First-principles data

* YP2O7 [Pa-3, cubic]: r2SCAN calculated energy gap E_g in the insulating spin channel 6.79 eV
* Li4GaRhO6 [C2]: r2SCAN calculated energy gap E_g in the insulating spin channel 3.06 eV